Formula	Theory	Remark	Result
P4/mmm TiAl(110) on P42/nmc ZrO2(001)	r2SCAN+rVV10	this method failed a lab check: work of separation	separation work 1.73 J m⁻²
TiC(100) (Fm-3m) deposited on Mg3Sb2(10-11) (P-3m1)	r2SCAN+rVV10	this method failed a lab check: work of separation	separation work 0.842 J m⁻²
Ba2SnO4(001) (I4/mmm) deposited on SrS(100) (Fm-3m)	r2SCAN+rVV10	-	separation work 1.18 J m⁻²; d_min (film–substrate) 2.60 Å; interface dipole -1.44 eV
Fm-3m PbSe(111) on P63mc ZnS(0001)A [4H polytype], fit 2	r2SCAN+rVV10	-	separation work 0.305 J m⁻²; d_min (film–substrate) 2.40 Å; interface dipole -0.388 eV
BaSe3(100) (P-42_1m) deposited on InP(111)B (F-43m)	r2SCAN+rVV10	-	separation work 1.33 J m⁻²; d_min (film–substrate) 2.27 Å; interface dipole -0.474 eV
TiSi2(001) (Cmcm) deposited on IrO2(101) (P4_2/mnm)	r2SCAN+rVV10	-	separation work 4.06 J m⁻²; d_min (film–substrate) 1.69 Å; work function difference (TiSi2 minus IrO2) -0.771 eV
ZnWO4(010) with a Ni(111) overlayer	r2SCAN+rVV10	this method failed a lab check: a work of adhesion's change between two substrates	ideal work of separation (W_sep) 1.13 J m⁻²; work of adhesion Wad (at most 2γ_metal) 1.13 J m⁻²; contact angle 123 degrees
Ba3SnO(111) (Pm-3m) deposited on Mo(111) (Im-3m), coincidence cell 2	r2SCAN+rVV10	-	separation work 2.09 J m⁻²; d_min (film–substrate) 2.83 Å; work function difference (Ba3SnO minus Mo) -1.41 eV
P63/mmc AlTi4N3(0001) on Fd-3m Si(111)	r2SCAN+rVV10	this method failed a lab check: work of separation	separation work 3.96 J m⁻²
Sr3Ti2O7(001) (I4/mmm) deposited on MgO(100) (Fm-3m)	r2SCAN+rVV10	-	separation work 0.565 J m⁻²; d_min (film–substrate) 2.19 Å; interface dipole -0.989 eV
LaCu2(10-10) (P6/mmm) deposited on KTbS2(10-14) (R-3m)	r2SCAN+rVV10	this method failed a lab check: work of separation	separation work 1.18 J m⁻²
P-3m1 Ba5Nb4O15(0001) on Fm-3m Ba2MgWO6(111)	r2SCAN+rVV10	-	separation work 1.90 J m⁻²; d_min (film–substrate) 2.18 Å; interface dipole -0.356 eV
MgAg(100) (Pm-3m) deposited on CoSi(100) (P2_13)	r2SCAN+rVV10	-	separation work 2.18 J m⁻²; d_min (film–substrate) 2.45 Å; work function difference (MgAg minus CoSi) -1.13 eV
Ti(0001) (P6_3/mmc) deposited on GaF3(10-11) (R-3c)	r2SCAN+rVV10	this method failed a lab check: work of separation	separation work 3.47 J m⁻²
P-31m SrSb2O6(11-20) on P-6m2 InSe(0001)	r2SCAN+rVV10	-	separation work 0.276 J m⁻²; d_min (film–substrate) 2.86 Å; interface dipole 0.282 eV
I4/mcm Mo5Si3(100) on I4/mmm VNi3(001)	r2SCAN+rVV10	-	separation work 5.21 J m⁻²; d_min (film–substrate) 2.33 Å; work function difference (Mo5Si3 minus VNi3) -0.517 eV
Fm-3m Rh(110) on Pnma YF3(111)	r2SCAN+rVV10	this method failed a lab check: work of separation	separation work 0.838 J m⁻²
Sc2O3(110) with a Pt(001) overlayer	r2SCAN+rVV10	this method failed a lab check: a work of adhesion's change between two substrates	ideal work of separation (W_sep) 1.50 J m⁻²; work of adhesion Wad (at most 2γ_metal) 1.50 J m⁻²; contact angle 113 degrees
Y3Ge4(001) (Cmcm) deposited on InSe(0001) (P-6m2)	r2SCAN+rVV10	this method failed a lab check: work of separation	separation work 0.775 J m⁻²
FeNi3(110) (Pm-3m) deposited on ZrO2(100) (P4_2/nmc), coincidence cell 2	r2SCAN+rVV10	this method failed a lab check: work of separation	separation work 2.57 J m⁻²
Zr2Ni(101) (I4/mcm) deposited on PtSe2(0001) (P-3m1), coincidence cell 2	r2SCAN+rVV10	-	separation work 3.04 J m⁻²; d_min (film–substrate) 2.25 Å; work function difference (Zr2Ni minus PtSe2) -1.35 eV
Ba3MgNb2O9(10-12) (P-3m1) deposited on SiGe(110) (F-43m), coincidence cell 2	r2SCAN+rVV10	-	separation work 1.48 J m⁻²; d_min (film–substrate) 1.72 Å; interface dipole -1.81 eV
ZnSnF6(01-12) (R-3) deposited on Ba3P2O8(0001) (R-3m)	r2SCAN+rVV10	-	separation work 0.214 J m⁻²; d_min (film–substrate) 2.80 Å; interface dipole 1.12 eV
Fd-3m LaMg2(100) on P42/mnm RuO2(110)	r2SCAN+rVV10	-	separation work 4.20 J m⁻²; d_min (film–substrate) 1.95 Å; work function difference (LaMg2 minus RuO2) -2.50 eV